Calculated properties

Crystal; System; Functional; Remark; Result
gallium zinc oxide (amorphous, 1 Ga per 5 Zn); "Zn atom (bonded to 3 O and 1 H; to 4 O without the defect; 1.73 Å from the defect) at an O vacancy holding two H (charge +2; as one H on metal and a hydroxyl; the missing O was bonded to 1 Ga and 3 Zn; nearest metals Ga at 1.7 Å, Zn at 2.1 Å, Zn at 2.1 Å, Zn at 2.3 Å and Zn at 3.4 Å)"; DFT (r2SCAN); "not checked against measurements; a learned potential made the glass; without the cell's charged background, about 0.2 eV higher per unit of positive charge; with the core hole its sign may differ"; "initial-state Zn 1s binding energy relative to the average for zinc in the defect-free film 0.62 eV; initial-state chemical shift of the Zn 1s XPS binding energy from the same atom's defect-free value 0.74 eV"
one Co adatom on surface-alloyed Cu(100) (top-layer atomic ratio Co:Cu = 1:3); -; r2SCAN+rVV10; "not checked against measurements; the program warned about an electronic state; the added element's arrangement is assumed"; hopping barrier along the easiest diffusion direction 0.703 eV
am-Ga2O3; "O atom (bonded to 3 Ga; 3.63 Å from the defect) at an O vacancy holding two H (charge +2; as one H on metal and a hydroxyl; the missing O was bonded to 3 Ga; nearest metals Ga at 1.9 Å, Ga at 2.3 Å, Ga at 2.5 Å, Ga at 2.7 Å and Ga at 2.9 Å)"; DFT (r2SCAN); "such values missed their lab check; a learned potential made the glass"; "¹⁷O QCC (C_Q) 5.87 MHz; EFG tensor asymmetry 0.23"
gas-phase protolysis NbCp(CO)4 + HI → NbI(CO)4 + CpH; -; PBE0-D3(BJ)//ωB97X-D3(BJ); the same calculation in ωB97M-V missed its lab check on transition metals' reaction enthalpies; 298 K reaction enthalpy 96.2 kJ mol⁻¹
the gas-phase dissociative ionization e⁻ + LaCp2(SH) → LaCp(SH) + Cp⁺ + 2 e⁻; -; B2GP-PLYP-D3(BJ)//ωB97X-D3(BJ); not checked against measurements; thermochemical threshold at 0 K 12.84 eV
Sn on W's site beside an adatom of H in free-standing monolayer 2H-WSe2; -; rev-vdW-DF2; "the same atoms are lower as another defect; not checked against measurements"; binding energy for neutral pair from neutral constituents (energy released on pairing) 1.68 eV
hexagonal wurtzite Al0.67Sc0.33N(0001) slab between the Ir-terminated (001) surfaces of two IrAl electrodes shorted together; 8 cation planes thick, ordered alloy with zigzag chains of the rarer cation, CsCl-type IrAl strained to fit the film, abrupt single-domain model, polarized from bottom to top, with one N moved from the film's outermost layer into the electrode at the bottom interface, one per 83 Å², neutral cell; LDA on r2SCAN+rVV10 geometries; "not checked against measurements; the electrode is strained by up to 5.7%"; film-to-electrode N transfer energy ΔE 3.06 eV
coherent Si0.5Ge0.5/Si(001) heterostructure with Si0.5Ge0.5 strained to the substrate; "Ge atom (bonded to 2 Ge at 2.45 to 2.46 Å and 1 Si at 2.52 Å; 2.1 Å from the defect's centre; 6.3 Å into the Si0.5Ge0.5 from the interface) at a Ge vacancy (charge 0; 7.8 Å into the Si0.5Ge0.5 from the interface) in a stack"; HSE06 ΔSCF; "atoms' shifts narrowly missed their lab check; one small model of the interface"; Ge 2p binding energy minus its average over interior sites of the Si0.5Ge0.5 without the defect -0.06 eV